First-principles data

r²SCAN+rVV10 run on pristine Pt(111) surface, reaction H2 → H* + H* (dissociative adsorption), 1.07 nm² supercell (remark: its electronic state is in doubt) finished: zero-point vibrational energy (ZPVE) correction to the adsorption energy of the reactant before it reacts = 0.02 eV, zero-point energy correction to the reaction energy from the separated reactants to the product = 0.07 eV
r²SCAN+rVV10 run on Cl-terminated m-HfO2(-111) (9.2 Cl nm⁻²), ligand transfer Cl* + Hhfac → hfac* + HCl, which hands hfac to a top Hf atom (originally bonded to 4 O and 3 Cl), 1.31 nm² supercell (remark: includes the strain of a crowded layer) finished: ΔZPE_ads (before reaction) = 0.01 eV
r²SCAN+rVV10 run on β-Si3N4(0001) surface with 6.0 NH2/nm² and 6.0 NH/nm², reaction N-SiH2I* + H → N-SiH2* + HI (ligand's removal by a hydrogen atom; following N-H* + SiH2I2 → N-SiH2I* + HI; the grafted Si is bonded to one NH of the surface), cell area 1.50 nm² (remark: no other adsorption site was searched) finished: ΔZPE of adsorption prior to reaction = 0.04 eV
r²SCAN+rVV10 run on pristine Ru(10-10) surface, etch step CCl4(g) → CCl (on 3 Ru) + 3 Cl (each on 2 Ru) (CCl4 breaking its C-Cl bond), 0.92 nm² supercell (remark: r2SCAN+rVV10's magnetism here may be an artefact) finished: ΔZPE_ads (before reaction) = -0.02 eV
r²SCAN+rVV10 run on (110) surface of germanium with every outermost atom terminated by a single hydrogen atom, etch step (*Ge)(*GeH)2GeH + H2O(g) → (*GeH)2GeH(OH) + *GeH (H2O breaking the Ge-Ge back bond), cell area 1.36 nm² finished: zero-point vibrational energy (ZPVE) correction to the pre-reaction adsorption energy = 0.03 eV, ZPE correction to the reaction energy (separated reactants → product) = -0.03 eV
r²SCAN+rVV10 run on clean In0.5Ga0.5As(110), etch step HCl(g) → Cl (on 1 Ga) + H (on 1 As) (HCl splitting its H-Cl bond, starting over Ga and As), cell area 1.46 nm² (remark: the alloy is an ordered stand-in) finished: zero-point vibrational energy (ZPVE) correction to the pre-reaction adsorption energy = 0.02 eV, ZPE correction to the reaction energy (separated reactants → product) = 0.05 eV
r²SCAN+rVV10 run on hydroxylated α-cristobalite SiO2(101) surface with a single-silanol density of 4.9 OH/nm², etch step (*O)2Si(OH)2 + H3PO4(g) → (*O)Si(OH)2(OPO(OH)2) + *OH (H3PO4 breaking the Si-O back bond; once the site has reacted with 1 H2O), 1.63 nm² supercell finished: ΔZPE_ads (before reaction) = 0.07 eV, zero-point energy correction to the reaction energy, from separated reactants to product = 0.09 eV
r²SCAN+rVV10 run on clean (10-10)-oriented slab of wurtzite ZnO, ligand transfer O* + BF3 → O-BF2* + F*, which hands F to a top Zn atom (originally bonded to 3 O), 1.34 nm² supercell finished: ΔZPE_ads (before reaction) = 0.03 eV, zero-point energy correction to the reaction energy, from separated reactants to product = 0.02 eV